formula; symmetry; system; method; remark; result
La₂Ni₃Ge; R-3m; -; rSCAN; -; average DOS within approximately ±0.2 eV of the Fermi level 0.810 states/eV per atom
Na₃AgBr₃I; Pm-3m; -; PET-OMAD-S (machine-learned potential); doubtful: the cell and its end members may not have kept one structure; ΔH_mix relative to Na₄Br₃I (Pm-3m) and Ag₄Br₃I (Pm-3m) 31.67 meV per atom
SnSi₅C₆; P3m1; -2.4% (0001) biaxial strain; PBEsol; -; "E(ε) − E(0) 22.33 meV per atom; ⟨σ_∥⟩ (tension positive) -13.80 GPa"
CdBe₄S₄Se; R3m; -; vdW-DF3-opt2; -; computed bandgap energy 0.85 eV
CSi₇; Pm; -; PBEsol; -; mean C-site bond distance (CN = 4) 2.004 Å
Ga₇NP₆; I-4m2; -; GFN1-xTB (tight binding); -; lowest zone-center optical phonon frequency (negative if imaginary) 53.89 1/cm
ZrTiMoCu; F-43m; -; PET-MAD-S 1.6 (machine-learned potential); -; V/N 16.3 Å^3/atom
Ba₂ZrTiN₄; P4mm; -; PBEsol; -; V/N 16.7 Å^3/atom
RbAuC₂; P4₂/mmc; -; r2SCAN; -; formation energy per atom 0.08 eV atom⁻¹
CoPd7; I4/mmm; -; WC; -; total magnetic moment per atom 0.53 μB/atom
Cd2SnPbPAs3; P1; -; PBEsol; without LO-TO splitting; maximum zone-center phonon frequency (no LO-TO splitting) 306 1/cm
Ga₃TeSe₂; Cm; +0.5% (001) biaxial strain; rVV10; -; lowest zone-center optical phonon frequency (negative if imaginary) 45.94 1/cm
titanium monoaluminide; P-6m2; -; SG4; -; "average DOS within approximately ±0.2 eV of the Fermi level 1.271 states/eV per atom; average Fermi velocity 2.928 10⁵ m/s"
ScSb₂Se₂S₂Br; C2/m; -; r2SCAN+D3(BJ); -; V/N 25.0 Å^3/atom
Ag₂CdSnSTe₃; Cm; -3% [010] uniaxial strain, lateral dimensions fixed; r2SCAN; without LO-TO splitting; maximum zone-center phonon frequency (no LO-TO splitting) 304 1/cm
TaVMo₂; Cmmm; -; PET-OMat-S (machine-learned potential); -; lowest zone-center optical phonon frequency (negative if imaginary) 93.91 1/cm
TiSiO4; I41/a; -; HSE06; -; "density 4.419 g/cm³; average distance from each atom to its closest neighbor 1.703 Å; cell parameter a 4.545 Å; unit-cell parameter c 10.18 Å; mean Si-site bond distance (CN = 4) 1.651 Å"
LuIn2Te2S2; Cm; -; HISS; -; V/N 28.5 Å^3/atom
Ba₂SnGe; Amm2; +0.75% (001) biaxial strain; HSE06; -; "average DOS within approximately ±0.2 eV of the Fermi level 0.262 states/eV per atom; average Fermi velocity 3.125 10⁵ m/s; E(ε) − E(0) 0.791 meV per atom; ⟨σ_∥⟩ (tension positive) 0.424 GPa"
YSc2InN4; P4mm; +2.25% biaxial strain in the (001) plane; PBE0; -; computed bandgap energy 2.21 eV
LaRhCo₂; R-3m; -; PBEsol+DMFT; -; "largest screened d-shell local moment in the paramagnetic phase 0.836 μ_B; instantaneous d-shell moment (maximum over sites) 1.625 μ_B; quasi-particle mass in units of the bare band mass 2.288"
eta-Ti3N2; R-3m; -; HSE06; -; V/N 11.0 Å^3/atom
K2Na2Cu4TeSe3; Cm; -; PBEsol; -; compression modulus 39 GPa
LuRu₂RhB₂; Cmmm; -; MVS; -; average DOS within approximately ±0.2 eV of the Fermi level 0.498 states/eV per atom
SiC₂N₄; Pn-3m; -; PBEsol; -; static relative permittivity 4.7
MgCdTe2; P-4m2; +2.4% biaxial strain in the (001) plane; AM05; -; computed minimum direct band gap 1.323 eV
Ti₃Ni; Pm-3n; -; HSE06; -; V/N 14.8 Å^3/atom
KCa₂InI₆; R3; -; r2SCAN; -; "density 3.764 g/cm³; average distance from each atom to its closest neighbor 3.200 Å; cell parameter a 8.445 Å; unit-cell parameter c 21.33 Å; average distance from the I site to the atoms in its nearest-neighbour shell 3.262 Å"
Au2InZn3; P-4m2; -; PBEsol; -; "elastic stiffness coefficient c11 114.6 GPa; elastic stiffness coefficient c12 75.67 GPa; elastic stiffness coefficient c13 85.23 GPa; elastic stiffness coefficient c33 102.5 GPa; elastic stiffness coefficient c44 -1.50 GPa; direction-averaged ω_p 7.983 eV"
Na₂CsNbO₄; I-42m; -1% (001) biaxial strain; HISS; without LO-TO splitting; maximum zone-center phonon frequency (no LO-TO splitting) 858 1/cm
In₂Al₅As₄Bi₃; R3m; at the lattice parameters of In₂Al₅As₄Sb₃; PBEsol; without LO-TO splitting; maximum zone-center phonon frequency (no LO-TO splitting) 369 1/cm
In₄NP₃; P3m1; -; LDA; -; V/N 22.1 Å^3/atom